{"formula": "intermetallic SrRuSn3", "sg": "I4mm", "xc": "PBEsol", "ρ_0 × λ (∥ c) [10⁻¹⁶ Ω m²]": 16.42}